Computed values

Q: What does DFT-r2SCAN give for TiTcIrSn (F-43m, #216)?
A: The electron density-of-states effective mass is 1.6 m_e, the Nc at 300 K is 5.1e+19 cm^-3, the energy separation to the next conduction band is 0.13 eV, the effective mass of a hole (m*h) is 0.22 m_e, the valence band DOS mass is 0.50 m_e and the effective density of states in the valence band at 300 K is 8.9e+18 cm^-3.

Task: estimate the r²SCAN+rVV10 result for C9H3N3 (C2/c).
Answer: electron density-of-states effective mass 4.2 m_e, Nc at 300 K 2.2e+20 cm^-3, energy separation to the next conduction band 0.06 eV, effective mass of a hole (m*h) 5.2 m_e, valence band DOS mass 11 m_e and effective density of states in the valence band at 300 K 8.7e+20 cm^-3